Simulation summary

With BLYP, we obtain for the (100) surface of YScTe (P4/nmm) (12.6 Å film) a density of states within about 0.2 eV of the Fermi level of 1.005 states/eV per atom.

Calculations on the (100) surface of MnAu3 (I4/mmm, tetragonal) (slab thickness = 6.0 Å) with PBEsol yield a net magnetic moment of 1.1 μB per atom.